Simulation summary

formula; system; functional; remark; isotropic ⁷³Ge hyperfine coupling a [MHz]; axial ⁷³Ge hyperfine coupling b (A∥ = a + 2b) [MHz]
Ge-I; Fe_Ge, at the measured lattice, charge -2, spin 2, about D2d symmetry, nucleus: Ge with 4 Ge at 2.44 to 2.46 Å, 3.97 Å from the atom with the most spin, mean of 8 alike; DD-PBE0 on HSE06 geometries; the isotropic part lacks core polarization; -4.16; -0.26